Simulation summary

crystal  space group  system  theory  strain-induced change in total energy [meV atom⁻¹]  direction-averaged in-plane stress σip (positive for tension) [GPa]
Co₃Al₂  P4/mmm  +0.5% biaxial strain in the (001) plane  MEAM (force field)  0.474  1.299